Within r2SCAN+rVV10, La5Cu3GaSi4BrF in R3m, no. 160 is found to have a net magnetic moment μ of 0.00 μB/atom. Within r2SCAN+rVV10, Rh3GeBi in P-6m2, no. 187 is found to have an average volume per atom of 16.9 Å3/atom. Ba2ZnAlF9 in Pnma, no. 62 was studied in G0W0@r2SCAN (with r2SCAN's spin-orbit coupling added), where its theoretical smallest direct gap from G0W0 with spin-orbit coupling equals 10.45 eV and its smallest vertical gap minus band gap by single-shot GW including spin-orbit effects equals 0.06 eV. Pd3AsSe2S3 in P212121, no. 19 was studied in r²SCAN, where its formation energy per atom equals -0.31 eV atom⁻¹. Y2AlIrMo2O12 in P21, no. 4 was studied in r²SCAN, where its net magnetic moment μ equals 0.00 μB/atom. PbBi6O4(PO4)4 in P-1, no. 2 was studied in HSE06 (remark: without LO-TO splitting), where its top zone-centre optical mode equals 1064 cm⁻¹. Within an optimally tuned hybrid (PBE-based, with a spin-orbit correction), BiAlSe3 in Ama2 is found to have a theoretical Eg^dir − Eg (optimally tuned hybrid) of 0.27 eV. Mg2HgCdS4 in I-42m, no. 121 was studied in r²SCAN, where its average volume per atom equals 24.1 Å3/atom. Within r²SCAN, OsTeS(100) surface in P213, no. 198 is found to have a surface energy σ of 1.14 J m⁻². LiBa2OsO6 in Fm-3m was studied in HSE06, where its theoretical direct gap Eg^dir equals 1.15 eV. Within r²SCAN, Sc5ZrC4(100) surface in C2/m, no. 12 is found to have an adsorption energy of intact H2 (r²SCAN) of -0.13 eV. Within r²SCAN, Ba2Pt in P-3m1, no. 164 is found to have a shear modulus μ of 6 GPa and a Young's modulus of 16 GPa.